r2SCAN predicts that CaMo₂B₆ (space group Immm, no. 71) has a Mo 4d orbital occupancy per atom of 5.1, an occupied Mo 4d band centre relative to E_F of -3.74 eV, a B 2p orbital occupancy per atom of 2.5 and an occupied B 2p band centre relative to E_F of -4.67 eV.